Simulation summary

| crystal | symmetry | system | functional | remark | result |
|---|---|---|---|---|---|
| beryllium and zirconium co-doped zinc blende GaN, 4.17 at.% Be and 4.17 at.% Zr on the cation sublattice | - | stress-free, one quasi-random Ga44Be2Zr2N48 cell | r2SCAN+rVV10 | - | effective coordination number of N 4.0; mean bond length at N sites 1.944 Å |
| a-Ga-Zn-O (cation ratio Ga:Zn = 1:5) | - | O atom (bonded to 4 Zn; 3.29 Å from the defect) at interstitial H (charge +1; as a hydroxyl; nearest metals Zn at 2.6 Å, Zn at 2.6 Å, Zn at 2.7 Å, Zn at 3.1 Å and Ga at 3.4 Å) | LAK on r2SCAN geometries | such values missed their lab check; a learned potential made the glass; includes a lasting rearrangement of the glass | electric quadrupole coupling constant C_Q of the O-17 nucleus 1.22 MHz |
| fluorinated monoclinic ZrO2(001), with 7.5 bridging F per nm² | - | etch step *ZrF2 + *O + HF(g) + HF(g) → *ZrF2-F + *O-H + HF(g) (HF splitting its H-F bond over ZrF2 and O, with a second HF as the proton's relay), 1.07 nm² cell | HSE06-D3(BJ)//r2SCAN+rVV10 | - | computed pre-reaction bandgap of the thin slab with surface states 5.55 eV; highest occupied level of the slab relative to the vacuum level before reaction -8.92 eV; energy of the lowest unoccupied state of the initial slab, referenced to vacuum -3.36 eV; computed band gap E_g of the thin slab after reaction (surface states included, any gas-phase product removed) 5.54 eV; slab HOMO energy vs. vacuum after reaction, with any gas-phase product removed -9.00 eV; lowest unoccupied energy level of the slab relative to vacuum after the reaction step and removal of any gaseous product -3.46 eV |
| an O vacancy with added NH near the interface of amorphous Al2O3 on amorphous InGaZnO4 | - | 0.2 Å into the amorphous InGaZnO4 from interface 1 | r2SCAN | one site in one model; a lower structure may be missing; the passivant doesn't stay bonded at the defect; includes a wider rearrangement of the stack; an unsure charge correction; not checked against measurements | ΔE of passivation exchanging atoms with molecular N₂ and H₂ (negative means exothermic), E_F = midgap of amorphous InGaZnO₄ 0.58 eV |
| a-In-Zn-O (cation ratio In:Zn = 1:3) | - | In atom (bonded to 5 O; 3.63 Å from the defect) at an O vacancy holding two H (charge +2; as one H on metal and a hydroxyl; the missing O was bonded to 3 In and 1 Zn; nearest metals Zn at 1.7 Å, In at 2.0 Å, In at 2.6 Å, In at 3.0 Å and In at 3.6 Å) | r2SCAN | such values missed their lab check, which had only other elements; a learned potential made the glass | ¹¹⁵In nuclear quadrupole coupling constant (C_Q) -253 MHz; quadrupole asymmetry parameter η 0.68 |
| diniobium nitride (Nb₂N) | P-31m | Mg interstitial migration | r2SCAN | - | Bader charge of Mg in the lowest-energy configuration 1.40 e; magnetic moment of the magnesium atom in the minimum-energy configuration 0 μB; relaxation volume in the lowest-energy state 19.2 Å3; shortest Mg–Nb interatomic distance in the most stable configuration 2.37 Å |
| the gas-phase abstraction Al(C2H5)3 + H → Al(C2H4)(C2H5)2 + H2 | - | - | PBE0-D3(BJ)//ωB97X-D3(BJ) | - | enthalpy of reaction at 298 K -71.2 kJ mol⁻¹ |
| first transition state in the aqueous cleavage of the In-O bond of In(OH)2(H2O)-OIn(OH)2(H2O) (a cluster model of In2O3) by oxalic acid | - | 3 further explicit waters, etchant at 1 mol/L, a path on which the metal first binds the new group; at this point: In-O forms | B3LYP-D4/C-PCM | - | magnitude of the imaginary frequency ν‡ 57 cm-1; forming In–O bond distance 2.678 Å; angle between the forming bond and the leaving-group bond 66 deg |
| amorphous HfO2 with 6.7 F per nm² | - | surface Hf atom (bonded to 6 O, and to O of the adsorbate; 4.0 Å below the adsorbate-free surface's top heavy atom) beside intact adsorbed acetylacetone (enol), coverage 0.84 per nm² | r2SCAN ΔSCF on r2SCAN+rVV10 geometries | its lab check passed, but had no case like this; one small patch, and a learned potential made the glass; the surface is metastable, as it has a lower form; its calibration, in a metal, may not carry over; less sure for a transition metal in a compound | Hf 4f7/2 core-level binding energy (CLBE, from the surface's pre-adsorption vacuum level, aligned to one measured peak) 21.93 eV |
| R3m γ-InSe with 6.25% Br_Se (Br concentration 1.1×10²¹ cm⁻³) | - | bulk layered crystal, periodic array of neutral dopants, site beside 3 In (in its layer's upper half, along z), at the undoped r2SCAN+rVV10 lattice, site symmetry 3m, no spin-orbit coupling | r2SCAN on r2SCAN+rVV10 geometries | not checked against measurements; another form is close in energy, and other methods may prefer it; its carriers are neither clearly free nor bound | change in VBM energy due to doping, with the host atom cores as reference -0.108 eV; Bloch spectral weight of the VB edge 96 %; Br character of the VBM 1.9 %; minority-spin VBM minus majority-spin VBM 0.021 eV |
| O interstitial near the amorphous HfO₂/amorphous In₃GaZn₂O₈ interface | - | 4.3 Å into the amorphous In3GaZn2O8 from interface 2, bonded to 2 In + 2 Zn at charge +2, bonded to 3 In + 1 Zn at charge -2, Fermi level at the VBM of amorphous In3GaZn2O8, against O2 molecules | HSE06 | one site in one model; the defect moves or rebonds away from this site; its depth differs with its charge; not checked against measurements | formation energy, charge state +2 -0.89 eV |
| amorphous Ta₂O₅ bearing 4.7 OH groups per square nanometer | - | Cl atom (no bond to the surface; accepting 3 H bonds from O) of reacted SiMe3Cl (split into C3H9Si (on O) and Cl (with no bond to the surface)), coverage 0.79 per nm² | HSE06 ΔSCF on r2SCAN+rVV10 geometries | not checked against measurements; one small patch, and a learned potential made the glass; the surface is metastable, as it has a lower form; other products may be lower | ΔBE(Cl 2p3/2) relative to gas-phase (CH3)3SiCl (Cl bonded to Si) -3.31 eV |